Calculated properties

NaB₅C [P4mm, #99] by DFT-PBE → theoretical density 2.18 g/cm^3, formation energy ΔEcp relative to the most competing phases -58 meV atom⁻¹, cohesive energy (E_coh) 5.88 eV per atom
Hf2BCl2 [P-3m1] by HSE06+D3 → theoretical density 8.10 g/cm^3
Na₂Mg₃Pb₂ [Ibam, #72] by DFT-r2SCAN → theoretical density 4.90 g/cm^3, cohesive energy (E_coh) 2.07 eV per atom, D(EF) 0.01 per eV per atom
Co2Al2Si [P-3m1] by DFT-r2SCAN → theoretical density 5.24 g/cm^3, formation energy ΔEcp relative to the most competing phases 25 meV atom⁻¹, cohesive energy (E_coh) 4.71 eV per atom, D(EF) 0.59 per eV per atom
BaWON₂ [Cmc2₁, #36] by DFT-r2SCAN → theoretical density 7.57 g/cm^3, cohesive energy (E_coh) 6.03 eV per atom
FeZrCl₆ [P3̄1c, #163] by DFT-PBE → theoretical density 2.49 g/cm^3, formation energy ΔEcp relative to the most competing phases 10 meV atom⁻¹, cohesive energy (E_coh) 3.90 eV per atom
Na₂Nb₄O₁₁ [Cm, #8] by DFT-r2SCAN → theoretical density 4.96 g/cm^3, formation energy ΔEcp relative to the most competing phases 26 meV atom⁻¹, cohesive energy (E_coh) 6.27 eV per atom; vs experiment: Na2Nb4O11 (C2/c): density 4.75 g/cm³ (directly measured density)
YNi4B [P6/mmm] by DFT-r2SCAN → theoretical density 7.62 g/cm^3, formation energy ΔEcp relative to the most competing phases -30 meV atom⁻¹, cohesive energy (E_coh) 5.28 eV per atom, D(EF) 0.38 per eV per atom
La₂Rh₇ [R3̄m, #166] by DFT-r2SCAN → theoretical density 10.34 g/cm^3, formation energy ΔEcp relative to the most competing phases 6 meV atom⁻¹, cohesive energy (E_coh) 5.59 eV per atom, D(EF) 0.92 per eV per atom
NaMn₂AsSe [P4mm, #99] by DFT-r2SCAN → theoretical density 3.91 g/cm^3, cohesive energy (E_coh) 3.38 eV per atom
tavorite iron(III) sulfate fluoride [C2/c, #15] by r2SCAN+U → theoretical density 3.42 g/cm^3, formation energy ΔEcp relative to the most competing phases -6 meV atom⁻¹
BaPt₂Sb₂ [C2/m, #12] by DFT-r2SCAN → theoretical density 10.51 g/cm^3, formation energy ΔEcp relative to the most competing phases -35 meV atom⁻¹, cohesive energy (E_coh) 4.60 eV per atom, D(EF) 0.50 per eV per atom
AgTcCl₆ [P1̄, #2] by r2SCAN+rVV10 → theoretical density 3.88 g/cm^3, cohesive energy (E_coh) 3.07 eV per atom, D(EF) 0.484 per eV per atom
LiAsTeSe [Cm, #8] by DFT-r2SCAN → theoretical density 4.83 g/cm^3, formation energy ΔEcp relative to the most competing phases 19 meV atom⁻¹
InAlO₃ [C2/m, #12] by DFT-r2SCAN → theoretical density 5.35 g/cm^3, formation energy ΔEcp relative to the most competing phases 36 meV atom⁻¹, cohesive energy (E_coh) 5.45 eV per atom
erbium aluminium borate [R32, #155] by r2SCAN0 → theoretical density 4.57 g/cm^3, formation energy ΔEcp relative to the most competing phases -5 meV atom⁻¹